DFT results

a slab model of the tetragonal ZrO2 (101) surface (P42/nmc, free-standing, 6 cation layers) (indexed on a 3.6 × 3.6 × 5.2 Å cell, bare, doped with 2 Nd for Zr and 1 O vacancy per 45 Å² cell, dopants in the middle layers) was studied in PBEsol on r²SCAN+rVV10 geometries (remark: not checked against measurements; the doped film is only metastable; includes a rearrangement of a face), where its solution energy (taking up hexagonal Nd2O3 and giving off monoclinic ZrO2) equals -0.135 eV per Nd and its magnitude of the change on doping in the vacuum-level step equals 0.48 eV.